Computed values

Crystal, Space group, Theory, Energy of formation [eV per atom]
Ag2ZnSnS4, I-4, HSE06+D3, -0.48